{"compound": "Pd2Au3Ag", "space_group": "C2/m", "system": "(010)-oriented surface, t_film = 12.8 Å", "method": "r2SCAN+rVV10", "work function [eV]": 4.88}
{"compound": "Ta5NbC6", "space_group": "C2/m", "system": "(100)-oriented surface, t_film = 9.4 Å", "method": "DFT (r2SCAN)", "work function [eV]": 3.96}
{"compound": "HfTaSe4", "system": "substitutional Cl impurity at the Se site (next to 1 Hf and 2 Ta) in a sheet, biaxial strain ε∥ = -3%, Cl doping level 6.25%", "method": "DFT (PBE)", "work function [eV]": 4.67}
{"compound": "NbIrSi", "space_group": "Pnma", "system": "(001)-oriented surface, t_film = 7.3 Å", "method": "revPBE", "work function [eV]": 4.14}
{"compound": "FeCo2Pd2", "space_group": "C2/m", "system": "(100)-oriented surface, t_film = 10.9 Å", "method": "DFT (LDA)", "work function [eV]": 4.97}
{"compound": "PdNiSi", "space_group": "Amm2", "system": "(010)-oriented surface, t_film = 11.2 Å", "method": "DFT (r2SCAN)", "work function [eV]": 4.93}
{"compound": "CaZrSi2", "space_group": "Amm2", "system": "(010)-oriented surface, t_film = 4.1 Å", "method": "DFT (PBE)", "work function [eV]": 3.55}
{"compound": "TaSi3C2Ge2", "space_group": "P3m1", "system": "(11-20) surface, 6.7 Å film", "method": "DFT (r2SCAN)", "work function [eV]": 4.81}
{"compound": "MgPb", "space_group": "Pmma", "system": "(001)-oriented surface, t_film = 16.0 Å", "method": "DFT (LDA)", "work function [eV]": 3.77}
{"compound": "zinc", "system": "(0001) film, with a thickness of about 7 Å", "method": "DFT (PBEsol)", "work function [eV]": 4.52}
{"compound": "ordered GeS1.25Se0.75", "system": "sheet", "method": "WC", "remark": "doubtful", "work function [eV]": 5.67}
{"compound": "ScInSe3", "space_group": "P3m1", "system": "sheet, 2 monolayers", "method": "rev-vdW-DF2", "remark": "doubtful: the k-mesh, or the interpolation on it, may be too coarse", "work function [eV]": 4.08}
{"compound": "HfMoAs4", "space_group": "Cm", "system": "(010)-oriented surface, t_film = 10.1 Å", "method": "DFT (r2SCAN)", "work function [eV]": 4.51}
{"compound": "cobalt distannide", "space_group": "I4/mcm", "system": "(101)-oriented surface, t_film = 10.2 Å", "method": "r2SCAN+rVV10", "work function [eV]": 4.45}
{"compound": "YPtSb", "space_group": "F-43m", "system": "(110) surface, 6.9 Å film", "method": "DFT (PBEsol)", "remark": "doubtful", "work function [eV]": 3.77}
{"compound": "CoMnP2", "system": "(010) film, slab thickness of about 10 Å, surface indexed in the ordered cell", "method": "DFT (PBE)", "remark": "doubtful: a missing or small moment may come from starting with too little spin, or none", "work function [eV]": 4.89}
{"compound": "ZrSnSe2Te2", "space_group": "P2/m", "system": "sheet, 2 monolayers", "method": "DFT (LDA)", "work function [eV]": 5.50}
{"compound": "Ni3Fe", "system": "(111) film, with a thickness of about 10 Å", "method": "revPBE", "work function [eV]": 4.57}
{"compound": "copper diphosphide", "space_group": "P21/c", "system": "(110)-oriented surface, t_film = 7.1 Å", "method": "r2SCAN+D3(BJ)", "work function [eV]": 4.68}
{"compound": "CrMnAlSb", "space_group": "P21", "system": "(001)-oriented surface, t_film = 5.0 Å", "method": "r2SCAN+rVV10", "work function [eV]": 4.26}
{"compound": "RuCo4", "space_group": "C2/m", "system": "(001) surface, 5.3 Å film", "method": "DFT (PBEsol)", "work function [eV]": 4.39}
{"compound": "LiMg2Sn", "space_group": "Cm", "system": "(010)-oriented surface, t_film = 6.7 Å", "method": "DFT (PBE)", "work function [eV]": 3.99}
{"compound": "InVC2", "space_group": "P63mc", "system": "(10-10)-oriented surface, t_film = 14.8 Å", "method": "optB88-vdW", "work function [eV]": 4.92}
{"compound": "CoCuAl2", "system": "(110) film, t ≈ 10 Å, outermost Al atoms replaced with Sn", "method": "DFT (PBEsol)", "work function [eV]": 4.15}
{"compound": "calcium diantimonide", "space_group": "P21/m", "system": "(010)-oriented surface, t_film = 10.7 Å", "method": "DFT (PBE)", "work function [eV]": 3.99}
{"compound": "ordered Al0.5In0.5N", "space_group": "R-3m", "system": "(11-20)-oriented surface, t_film = 4.6 Å", "method": "DFT (LDA)", "work function [eV]": 4.78}
{"compound": "PdNiSi2", "space_group": "Pmc21", "system": "(010) surface, 11.9 Å film", "method": "DFT (PBE)", "work function [eV]": 4.29}
{"compound": "ordered Sc0.6In0.4N", "space_group": "C2/m", "system": "(100)-oriented surface, t_film = 4.7 Å", "method": "rev-vdW-DF2", "work function [eV]": 4.17}
{"compound": "InGaAlSb3", "space_group": "P3m1", "system": "(11-20)-oriented surface, t_film = 6.6 Å", "method": "DFT (PBEsol)", "remark": "doubtful", "work function [eV]": 4.72}
{"compound": "MnRhP4", "space_group": "P2/m", "system": "(110) surface, 7.3 Å film", "method": "DFT (PBE)", "remark": "doubtful", "work function [eV]": 4.99}
{"compound": "Cs3CoF6", "space_group": "Fm-3m", "system": "(110)-oriented surface, t_film = 10.2 Å", "method": "DFT (PBE)", "remark": "not the ground state; doubtful: the run may have ended in a false, metastable or unconverged electronic or spin state", "work function [eV]": 4.45}
{"compound": "In3P2As", "space_group": "I4/mmm", "system": "(100)-oriented surface, t_film = 5.9 Å", "method": "DFT (LDA)", "work function [eV]": 4.85}